Computed values

According to r²SCAN+rVV10, CaAl2Si2-type Mg₂BaAs₂ (space group No. 164) (at 600 K) has a phononic part of the thermal conductivity of 3.1 W/m-K, a lattice thermal conductivity κl in the absence of isotopic disorder of 3.2 W/m-K, a phonon thermal conductivity κph in grains of size 100 nm of 2.3 W/m-K, a lattice thermal diffusivity (D_lat) of 2.1 mm²/s, a CV/V of 1.52 MJ/(m³ K) and an anharmonic phonon line width in % of frequency (heat-capacity-weighted average) of 2.3.

According to r²SCAN+rVV10, MnPt3O8 (space group R-3m) (at 600 K) has a lattice thermal conductivity (κl) along [100] of 53 W/m-K, a κL along b of 53 W/m-K and a c-axis phonon thermal conductivity kph of 2.4 W/m-K.